formula & space group & system & theory & remark & computed energy separation between the highest filled and lowest empty states [eV] \\
\hline
In4Ga4As3Sb5 & P1 & P substituting for As (site 2 of 2), 1 in 6 & DFT-r2SCAN & - & 0.000 \\
cubic ThPdPb & F$\bar{4}$3m & neutral V$_{Pd}$ center, 24-atom supercell & DFT-PBEsol & - & 0.000 \\
monoclinic In$_{2}$AsSb & Cm & Ga$_{In}$ center (site 6 of 8), 1 in every 24 substituted & DFT-HSE06 & doubtful: the k-mesh, or the interpolation on it, may be too coarse & 0.086 \\
InGa3PAs3 & Pmm2 & neutral P vacancy, 32-atom cell & Hartree-Fock & - & 3.835 \\